Task: estimate the PBE+D3 result for ordered Mg0.2Zn0.2Cd0.6O (space group Cm) (remark: doubtful: the gap is so narrow that the bands may be inverted).
Answer: electron band mass 0.08 mₑ

Q: What does LDA give for Mg5CdSe4S2 (space group Cm)?
A: The electron band mass is 0.19 mₑ.

Task: estimate the LDA result for CsKH6SnO6 (space group R3).
Answer: electron band mass 0.41 mₑ

Q: What does PBE give for ordered SrHf0.5Zr0.5O3 (space group R3m)?
A: The electron band mass is 0.64 mₑ.